{"formula": "monoclinic Th2Te3O11", "sg": "P2_1/c", "xc": "r2SCAN shifted to the HSE06 gap", "n (λ = 589 nm, E at 11° to c)": 2.12, "refractive index n along [010] at λ = 589 nm": 2.14, "refractive index n at 30° from [100] (λ = 589 nm)": 2.19}
{"formula": "tetragonal La2O2ICl", "sg": "P4mm", "xc": "DFT (r2SCAN)", "ΔE_hull [meV atom⁻¹]": 23, "cohesive energy (E_coh) [eV atom⁻¹]": 5.95, "volumetric mass density [g/cm³]": 5.62, "energy of formation including the spin-orbit interaction [eV atom⁻¹]": -3.266}
{"formula": "monoclinic NiNTe", "sg": "P2_1/c", "xc": "r2SCAN+rVV10", "elastic modulus c46 [GPa]": -6.4}
{"formula": "orthorhombic BaCuCO3F2", "sg": "Pbcm", "xc": "DFT (r2SCAN)", "m_e* (DOS) [m_e]": 9.5, "effective conduction band density of states (300 K) [cm^-3]": 7.4e+20, "energy distance to the next-lowest conduction band with the same spin orientation [eV]": 0.00, "separation between the spin-up and spin-down conduction band minima [eV]": 3.63, "effective mass (holes) [m_e]": 2.7, "density-of-states mass m_d* for holes [m_e]": 4.4}
{"formula": "orthorhombic Rh4La3Si4", "sg": "Immm", "xc": "DFT (r2SCAN)", "enthalpy of formation [eV atom⁻¹]": -1.08}
{"formula": "orthorhombic Ga4Ca3Ge4", "sg": "Immm", "xc": "DFT (r2SCAN)", "average QTAIM atomic volume of Ca [Å3]": 14.7, "average QTAIM atomic volume of Ga [Å3]": 20.1, "average QTAIM atomic volume of Ge [Å3]": 27.6}
{"formula": "monoclinic Cu2S2O7", "sg": "C2/c", "xc": "DFT (r2SCAN)", "mean Bader charge on copper atoms [e]": 0.79, "mean Bader charge on sulfur atoms [e]": 3.98, "mean Bader charge on oxygen atoms [e]": -1.36}
{"formula": "orthorhombic Ti2HfTe", "sg": "Pnma", "xc": "DFT (r2SCAN)", "electric field gradient V_zz at Hf [×10²¹ V/m²]": -12.2, "η_Q(Hf)": 0.70, "Hf quadrupolar coupling magnitude [MHz]": 994, "highest zero-field quadrupole resonance frequency of the Hf nuclei [MHz]": 202, "electric field gradient V_zz at Te [×10²¹ V/m²]": -3.89, "η_Q(Te)": 0.35}
{"formula": "orthorhombic InPd2Sc2", "sg": "Immm", "xc": "DFT (r2SCAN)", "real part of the dielectric function at 633 nm": -1.7, "imaginary permittivity ε″ at 633 nm": 15}
{"formula": "RhF3", "sg": "R-3c", "xc": "DFT (r2SCAN)", "modulus of rigidity [GPa]": 39.7, "E [GPa]": 99.7, "Poisson's ratio": 0.26, "volumetric mass density [g/cm³]": 5.67, "hydrostatic bulk modulus [GPa]": 66.6, "elastic anisotropy (universal index)": 2.8}
{"formula": "Sc6IrCu2", "sg": "Immm", "xc": "DFT (r2SCAN)", "Drude plasma energy ħΩ_p [eV]": 1.73, "RMS Fermi velocity [×10⁵ m/s]": 1.78, "interconnect figure of merit ρλ [×10⁻¹⁶ Ω m²]": 32.5, "lowest Drude plasma frequency [eV]": 1.42, "Drude plasma energy (maximum over directions) [eV]": 1.90, "ρλ along the most favorable axis [×10⁻¹⁶ Ω m²]": 28.7}
{"formula": "orthorhombic MnWTi", "sg": "Cmcm", "xc": "DFT (r2SCAN)", "volume per atom [Å³/atom]": 14.0}